Computed values

## α-Al2O3 (R-3c), Ca on Al's site next to N on O's site, charge -1, spin 1/2, about C1 symmetry, nucleus: Ca with 5 O at 2.07 to 2.29 Å and 1 N at 2.31 Å, part of the defect, 2.31 Å from the atom with the most spin
HSE06 results
remark: the isotropic part lacks core polarization
principal ⁴³Ca hyperfine coupling smallest in magnitude: -12.3 MHz
intermediate-magnitude principal value of the ⁴³Ca hyperfine tensor: -12.3 MHz
largest-magnitude principal value of the ⁴³Ca hyperfine tensor: -25.6 MHz

## beta-gallium(III) oxide, Ca_Ga-Liᵢ pair, charge +1, spin 1/2, on the Ga site with 6 O at a mean 2.00 Å, about C1 symmetry, nucleus: Ca with 6 O at 2.14 to 2.31 Å, part of the defect, 2.31 Å from the atom with the most spin
HSE06 results
remark: the isotropic part lacks core polarization
principal ⁴³Ca hyperfine coupling smallest in magnitude: 1.06 MHz
intermediate-magnitude principal value of the ⁴³Ca hyperfine tensor: 2.55 MHz
largest-magnitude principal value of the ⁴³Ca hyperfine tensor: 2.63 MHz